DFT results

Sc2Ir3In in No. 164 | r²SCAN | incompressibility 189 GPa
GeTa3S6 in No. 193 | r²SCAN | incompressibility 74 GPa
C4H14Na2O9S4 in No. 7 | r2SCAN+rVV10 | incompressibility 21 GPa
Sr2CuGe2 in No. 12 | r²SCAN | incompressibility 48 GPa
GaCrRhO6 in No. 102 | r²SCAN | incompressibility 232 GPa
Gd3MoO7 in No. 62 | r2SCAN+U | incompressibility 139 GPa
MgCoAl4 in Pmma | r²SCAN | incompressibility 94 GPa
Ti4V2O9 in Cc | r2SCAN+U | incompressibility 197 GPa
BaHg2O2Cl2 in No. 127 | r²SCAN | incompressibility 49 GPa
Zn2Ti3O8 in No. 186 | r²SCAN | incompressibility 164 GPa
TaPd5Al2 in No. 139 | r²SCAN | incompressibility 197 GPa
Zr7O8N4 in No. 1 | r²SCAN | incompressibility 216 GPa